{"formula": "rhombohedral Hg5Zn2Te7", "sg": "R-3m", "xc": "PET-OMat-S (machine-learned potential)", "minimum optical phonon frequency ω_min at the Γ point (imaginary modes negative) [cm⁻¹]": -65.92}
{"formula": "orthorhombic Zr2IrNi", "sg": "Amm2", "xc": "PET-OMat-S (machine-learned potential)", "minimum optical phonon frequency ω_min at the Γ point (imaginary modes negative) [cm⁻¹]": 114.3}
{"formula": "trigonal ordered Zr0.5Ti0.5C", "sg": "P-3m1", "xc": "PET-OMat-S (machine-learned potential)", "minimum optical phonon frequency ω_min at the Γ point (imaginary modes negative) [cm⁻¹]": 105.7}
{"formula": "orthorhombic LiAlZr2O6", "sg": "Pmm2", "xc": "SevenNet-l3i5 (machine-learned potential)", "minimum optical phonon frequency ω_min at the Γ point (imaginary modes negative) [cm⁻¹]": -280.9}
{"formula": "MgCl2", "case": "nanosheet, in-plane strain: -0.5%, biaxial", "xc": "HSE06 hybrid DFT", "minimum optical phonon frequency ω_min at the Γ point (imaginary modes negative) [cm⁻¹]": 156.3}
{"formula": "Ni3AgInBi", "sg": "P-6m2", "xc": "HSE06 hybrid DFT", "minimum optical phonon frequency ω_min at the Γ point (imaginary modes negative) [cm⁻¹]": -55.50}
{"formula": "rhombohedral Al2VCr2N5", "sg": "R3m", "xc": "MACE-MPA-0 (machine-learned potential)", "minimum optical phonon frequency ω_min at the Γ point (imaginary modes negative) [cm⁻¹]": 97.30}
{"formula": "rhombohedral La2Rh3Hg", "sg": "R-3m", "xc": "HSE06 hybrid DFT", "minimum optical phonon frequency ω_min at the Γ point (imaginary modes negative) [cm⁻¹]": 25.57}
{"formula": "rhombohedral Mg2RhAl3", "sg": "R-3m", "xc": "DFT (PBEsol)", "minimum optical phonon frequency ω_min at the Γ point (imaginary modes negative) [cm⁻¹]": 97.04}
{"formula": "orthorhombic Ba7In3O2", "sg": "Cmmm", "xc": "r2SCAN meta-GGA", "minimum optical phonon frequency ω_min at the Γ point (imaginary modes negative) [cm⁻¹]": 31.10}
{"formula": "tetragonal TaO2", "sg": "I4_1/a", "xc": "MACE-MPA-0 (machine-learned potential)", "minimum optical phonon frequency ω_min at the Γ point (imaginary modes negative) [cm⁻¹]": 51.69}
{"formula": "cubic InCo4NiSe8", "sg": "F-43m", "xc": "DFT (PBEsol)", "minimum optical phonon frequency ω_min at the Γ point (imaginary modes negative) [cm⁻¹]": 90.87}